Crystal & Space group & Theory & Calculated energy band gap [eV] & lab value \\
\hline
chromium oxybromide (CrOBr) & Pmmn & hybrid DFT (HSE06) & 2.78 & - \\
Sc5NiTl3 & P63/mcm & DFT (r2SCAN) & 0.00 & - \\
UPtAs & F-43m & DFT (r2SCAN) & 0.00 & - \\
FrLiMgI$_{4}$ & Ama2 & hybrid DFT (HSE06) & 4.91 & - \\
rocksalt indium(III) arsenide & - & DFT (PBE) & 0.00 & InAs (zinc blende, F-43m): band gap = 0.36 eV \\
barium zirconium selenide (BaZrSe$_{3}$) & R-3 & r2SCAN+rVV10 & 2.10 & - \\
AcRhTe & F-43m & DFT (r2SCAN) & 0.33 & - \\
KAcPoTe & P-6m2 & hybrid DFT (HSE06) & 2.24 & - \\